First-principles data

- bare Pt(111), one impact of a neutral 6.8 eV Xe atom, incident at 45° from the normal, on a line that passes 0.97 Å from Pt at the top and 1.34 Å from Pt at the top, slab at 0 K, depths below the host's highest atom, negative above it: r2SCAN molecular dynamics (remark: one trajectory, not a mean) kinetic energy of the impinging particle at a simulation time of 1.3 fs 6.86 eV, kinetic energy of the impinging particle at a simulation time of 24 fs 6.90 eV, kinetic energy of the impinging particle at a simulation time of 44.4 fs 6.92 eV, kinetic energy of the impinging particle at a simulation time of 64.8 fs 6.81 eV, kinetic energy of the impinging particle at a simulation time of 85.7 fs 6.18 eV, kinetic energy of the impinging particle at a simulation time of 108.2 fs 4.87 eV
- bare Cu(111) slab, one impact of a neutral 25 eV O atom, impact along the surface normal, target point offset 0.1 Å from the highest Cu, initial lateral distances 0.10 Å to top Cu and 1.36 Å to subsurface Cu (2.1 Å deep), substrate temperature 0 K, depths referenced to the highest host atom, positive inward: r2SCAN molecular dynamics (remark: one trajectory, not a mean) kinetic energy of the impinging particle at a simulation time of 0.5 fs 24.65 eV, kinetic energy of the impinging particle at a simulation time of 4.1 fs 26.26 eV, kinetic energy of the impinging particle at a simulation time of 7.6 fs 27.59 eV, kinetic energy of the impinging particle at a simulation time of 12.2 fs 0.77 eV, kinetic energy of the impinging particle at a simulation time of 13.5 fs 3.23 eV, kinetic energy of the impinging particle at a simulation time of 19.1 fs 11.00 eV